Computed values

When Cl at the Te position (site 3 of 6) in monoclinic MgCd$_{2}$Zn$_{3}$Te$_{6}$ (Pm, No. 6) (on 1 of 12 sublattice sites) is calculated with r2SCAN, the lattice parameter along the a axis is 7.775 Å, the b-axis lattice constant is 4.485 Å, the cell length c is 10.98 Å, the avg. dopant–NN distance (4 neighbors) is 2.996 Å and the relative change in mean atomic volume is 0.990 %. When the orthorhombic Ag$_{2}$CdSiS$_{2}$Se$_{2}$(110) surface (Fmm2, No. 42) (11.3 Å slab) is calculated with optPBE-vdW, the calculated direct band gap is 1.067 eV. We ran HSE12s on Pt3TeSSe4 (P3) and found that its electronic density of states near the Fermi level (within about 0.4 eV) is 0.141 states/eV per atom. When a sheet of monoclinic SnTeS$_{4}$ (P2/m, No. 10) (2 monolayers) is calculated with HSE12s, the electron affinity (EA) is 4.99 eV. We ran HISS on tetragonal BaSr$_{3}$S$_{4}$ (P4/mmm, No. 123) and found that its calculated E$_{gap}$ is 3.69 eV. When tetragonal Sc$_{2}$Ti$_{2}$CBi$_{2}$ (I4/mmm, No. 139) is calculated with mBEEF, the electronic density of states near the Fermi level (within about 0.2 eV) is 0.712 states/eV per atom. When a neutral Sr self-interstitial in tetragonal SrLaSi$_{4}$ (I-4m2, No. 119) (periodic cell with 30 atoms) is calculated with vdW-DF3-opt2, the electronic density of states near the Fermi level (within about 0.4 eV) is 0.395 states/eV per atom. We ran r2SCAN on cubic MnCo$_{2}$Pb (Fm-3m, No. 225) and found that its net spin moment is 1.39 μ_B/atom. We ran r2SCAN+SOC on Lu substituting for Sc in K2ScRuO6 (Fm-3m) (1 in 4) and found that its electronic density of states near the Fermi level (within about 0.4 eV) is 0.398 states/eV per atom. We ran r2SCAN on Cd at the Bi position (next to 1 Bi and 3 Pd) in rhombohedral PtPd$_{3}$Bi$_{8}$ (R-3, No. 148) (on 1 of 16 sublattice sites) and found that its electronic density of states near the Fermi level (within about 0.4 eV) is 0.440 states/eV per atom. We ran r2SCAN on a sheet of Hf$_{4}$S$_{4}$Te$_{3}$Se and found that its effective mass of electrons is 0.68 m_0. When the (100) surface of Ag2CuPS4 (I-4) (11.1 Å film) is calculated with HSE03, the IP is 6.33 eV. When tetragonal Mg$_{5}$Ni (P4/mmm, No. 123) is calculated with TASK, the electronic density of states near the Fermi level (within about 0.2 eV) is 0.336 states/eV per atom. We ran PBEsol on cubic Pd$_{12}$Al$_{3}$Cd (Im-3m, No. 229) and found that its electronic density of states near the Fermi level (within about 0.4 eV) is 0.777 states/eV per atom. When a neutral N interstitial defect in tetragonal CaMg$_{4}$Ag$_{2}$ (P4$_{2}$/mnm, No. 136) (28-site supercell, all Δμ = 0 relative to the elemental phases) is calculated with r2SCAN, the formation energy E$_{f}$ is -0.53 eV. When the (100) surface of Ba2PtPd (P21/m) (17.1 Å film) is calculated with WC, the calculated E$_{gap}$ is 0.00 eV. We ran PBEsol on the (101) surface of Tl2MnCl2Br4 (I4/mmm) (5.7 Å film) and found that its IP is 6.50 eV. When Sn substituting for W in ZnWO4 (P2/c) (1 in 4) is calculated with PBEsol, the net μ$_{spin}$ per cell is 1.99 μ_B and the max. atomic spin moment m$_{s}$ is 0.366 μ_B. We ran DD-r2SCANH on monoclinic ZnMoO$_{4}$ (P2/c, No. 13) and found that its calculated largest spacing between adjacent energy levels near the Fermi level is 4.274 eV and its calculated energy gap between occupied and unoccupied states is 4.274 eV. Experiment gives it a band gap of 3.22 eV (wolframite). We ran r2SCAN on a neutral In vacancy (site 3 of 4) in orthorhombic In$_{4}$Al$_{3}$As$_{4}$Sb$_{3}$ (Imm2, No. 44) (28-site supercell, all Δμ = 0 relative to the elemental phases) (remark: doubtful) and found that its formation energy E$_{f}$ is 3.83 eV. We ran LDA on a neutral N interstitial defect in monoclinic ZrPS (C2/m, No. 12) (periodic cell with 30 atoms) and found that its electronic density of states near the Fermi level (within about 0.4 eV) is 0.164 states/eV per atom. We ran r2SCAN50 on Na at the Ca position in rhombohedral CaSnO$_{3}$ (R-3, No. 148) (on 1 of 8 sublattice sites) and found that its calculated energy gap between occupied and unoccupied states is 0.000 eV, its net μ$_{spin}$ per cell is 1 μ_B and its max. atomic spin moment m$_{s}$ is 0.169 μ_B. We ran r2SCAN on rhombohedral InGa$_{3}$P$_{3}$As (R3m, No. 160) and found that its lattice parameter along the a axis is 3.963 Å and its cell length c is 39.14 Å. We ran HSE06 on the orthorhombic La$_{3}$Ni$_{3}$Ge$_{2}$(001) surface (Cmcm, No. 63) (7.9 Å slab) and found that its calculated E$_{gap}$ is 0.00 eV. When the (110) surface of TaPt (P4/mmm) (17.8 Å film) is calculated with WC (remark: doubtful: it includes the strain energy of another functional's geometry), the E$_{surf}$ is 2.84 J/m^2. We ran r2SCAN on the trigonal V$_{2}$W$_{7}$(10-10) surface (P-3m1, No. 164) (3.8 Å slab) and found that its work function is 4.31 eV. When a neutral Zn vacancy in hexagonal LaAg$_{3}$Zn$_{2}$ (P6/mmm, No. 191) (36-site supercell, all Δμ = 0 relative to the elemental phases) is calculated with r2SCAN+SOC (remark: doubtful: it includes the strain energy of another functional's geometry), the formation energy E$_{f}$ is 0.97 eV. When Pd8SnSb2 (C2/m) is calculated with HSE06 (remark: doubtful: it includes the strain energy of another functional's geometry), the formation energy is -0.64 eV/atom. When the monoclinic Sc$_{2}$V$_{3}$O$_{8}$(100) surface (C2/m, No. 12) (14.9 Å slab) is calculated with r2SCAN, the electron affinity (EA) is 1.38 eV. We ran r2SCAN+D4 on a sheet of monoclinic LiZnCl$_{3}$ (C2/m, No. 12) (1 monolayer) and found that its IP is 8.26 eV. We ran PBEsol on I at the Te position (next to 3 Ge and 3 Sc) in a sheet of ScGeTe$_{3}$ (on 1 of 12 sublattice sites) and found that its substitution energy is -0.84 eV. When a neutral S self-interstitial in monoclinic Pt$_{4}$S$_{5}$Te$_{3}$ (Pm, No. 6) (periodic cell with 24 atoms) is calculated with r2SCAN-L, the electronic density of states near the Fermi level (within about 0.4 eV) is 0.214 states/eV per atom.